| compound | system | theory | remark | result |
|---|---|---|---|---|
| RuAl(110), terrace coverage 9.0 F/nm² | etch step *AlF2 + *F → AlF3(g) (the Al is an adatom, and takes F from the terrace), 1.00 nm² cell | r²SCAN+rVV10 | other bonds change too; r2SCAN+rVV10's magnetism here may be an artefact | aluminum-fluorine distance in the transition-state geometry, for the bond that forms 2.77 Å; r‡(Al-F), shorter of two cleaved bonds 1.73 Å; Al-F distance at the transition state, a bond that the reaction breaks, longer of two 3.19 Å; r(Ru-F) at the TS, bond broken 3.70 Å; lower bound on the imaginary frequency of the transition state 40 1/cm |
| amorphous Al2O3 with 7.2 OH per nm² | etch step *Al + *OH + HF(g) + H2O(g) → *Al-F + H2O(g) + H2O(g) (HF turning OH into H2O, with H2O as the proton's relay), 1.11 nm² cell | r²SCAN+rVV10 | one patch of a glass that a learned potential made; the surface is metastable, as it has a lower form | aluminum-fluorine distance in the transition-state geometry, for the bond that forms 2.63 Å; O-H distance at the transition state (a bond that the reaction forms, shorter of two) 1.44 Å; O-H distance at the transition state (a bond that the reaction forms, longer of two) 2.01 Å; r(F-H) at the TS, bond broken 1.01 Å; r(O-H) at the TS, bond broken 0.97 Å; r(O-Al) at the TS, bond broken 1.76 Å |